DFT results

Formula; Space group; Case; Theory; Electronic DOS in a window of about ±0.4 eV centered on the Fermi energy [states/eV per atom]
cubic Nb6IrNi; Pm-3, No. 200; gold atom occupying an iridium lattice site, on 1 of 4 sublattice sites; WC; 0.998